Within DFT-r2SCAN, orthorhombic Sn$_3$SrSe$_4$ (Cmmm) (fixed CaSn$_3$Se$_4$ cell) is found to have a mean distance to the nearest neighbour of 2.996 Å and a mean distance from the Sr site to its 6 nearest neighbours of 3.036 Å.

Within DFT-r2SCAN, AlAu (P-6m2) (3 + 3 superlattice) is found to have a volume of 16.9 Å³ per atom.

Within DFT-r2SCAN, monoclinic Rh$_2$AlAu$_3$S$_6$ (C2/m) is found to have a static dielectric constant of 11.4.

tetragonal Mg$_2$SiTe$_4$ (I-42m) was studied in rev-vdW-DF2 (remark: doubtful: it includes the strain energy of another functional's geometry), where its formation energy equals -0.47 eV per atom.